We ran HSE06 on iron incorporated on the germanium sublattice in In<sub>2</sub>NiGeO<sub>6</sub> [R3] (1/4 substitution) (remark: doubtful: it includes the strain energy of another functional's geometry) and found that its substitution energy is 2.02 eV.

When a (100)-oriented surface of SnCdK<sub>2</sub>S<sub>4</sub> [I-4] (slab thickness = 10.9 Å) is calculated with HISS, the calculated band gap is 3.37 eV. Experimentally, bulk SnCdK2S4 (monoclinic) has a band gap of 2.2 eV.